Simulation summary

We ran DD-r2SCAN on a S substitutional on N paired with a missing Ga atom in GaN (gallium nitride) (global-minimum configuration found for each charge state) (remark: the spin is unsure; its two charges lie on unlike sites or axes; not checked against measurements) and found that its (0/+) CTL above the VBM is 1.45 eV, its pressure coefficient of the (+1/0) transition level relative to the valence band maximum is -7 meV/GPa and its d(EC − ET)/dp, +1/0 level is 44 meV/GPa.
When a Pd substitutional on B in cubic boron arsenide is calculated with r2SCAN with HSE06 band edges (remark: less sure for a partly filled d or f shell), the (0/+) CTL above the VBM is 0.63 eV, the donor ionization energy (0/+) is 1.20 eV, the acceptor ionization energy (-/0) is 1.25 eV and the (-/0) CTL below the CBM is 0.58 eV.